DFT results

crystal	symmetry	case	functional	remark	result	observed
InTe	-	isolated sheet	PBE	-	electron band mass 0.14 m0	-
anatase-type ZrO2	I41/amd	-	PET-OMAD-S+D3(BJ) (machine-learned potential)	-	lowest zone-center optical phonon frequency (negative if imaginary) 115.0 cm-1	-
Ge3Si	C2/m	+3% uniaxial strain along [001], other dimensions held	r2SCAN	without LO-TO splitting	highest optical phonon frequency at Γ 454 cm-1	-
Sn2Cu3Ag3	Pm	+3% uniaxial strain along [100], other dimensions held	PBEsol	doubtful: the k-mesh, or the interpolation on it, may be too coarse	electronic DOS in a window of about ±0.2 eV centered on the Fermi energy 0.276 states/eV per atom	-
TaVO5	Pm	-	GW (G0W0@PBE)	-	computed lowest direct band-gap energy E_dir 2.606 eV	-
AlInBN3	P-3m1	on the lattice of GaAlBN3	rVV10	-	average nearest-neighbour interatomic distance 1.936 Å; avg. NN distance at the In site (3 neighbors) 2.809 Å	-
SnHfO4	Cmmm	+3% biaxial strain in the (001) plane	GW (G0W0@PBE)	-	computed bandgap energy 3.4 eV	-
Al10WNb	P312	+1.5% biaxial strain in the (0001) plane	WC	doubtful	electronic DOS in a window of about ±0.4 eV centered on the Fermi energy 0.318 states/eV per atom	-
In2B4N3P3	P3m1	-	rev-vdW-DF2	-	computed bandgap energy 0.0 eV	-
Zn3Hg5S7Se	P3m1	-	PET-OMat-S (machine-learned potential)	-	lowest zone-center optical phonon frequency (negative if imaginary) 17.30 cm-1	-
Ni7Sn4	P-6m2	-	PET-OMat-S (machine-learned potential)	-	B0 137 GPa	-
Zr2Nb4C3N3	P3m1	+1.2% biaxial strain in the (10-10) plane	PBE	-	mean atomic volume 12 Å^3/atom	-
AlNb3C2N2	Cm	-	PBEsol	-	avg. NN distance at the Al site (6 neighbors) 2.176 Å	-
ideal β-cristobalite GeO2	Fd-3m	-	PBEsol	-	mass density 2.779 g/cc; average nearest-neighbour interatomic distance 1.719 Å; length of lattice vector a 7.938 Å; avg. NN distance at the Ge site (4 neighbors) 1.719 Å	GeO2 (amorphous): density 3.647 g/cm³
LiNaO	P4/nmm	-2.4% biaxial strain in the (001) plane, other dimensions held	PBEsol	-	energy relative to the unstrained structure 6.600 meV atom⁻¹; avg. in-plane stress (+ = tension) -4.083 GPa	-
SnPbZn2	Pm	-	MACE-MPA-0 (machine-learned potential)	doubtful	mean atomic volume 23 Å^3/atom	-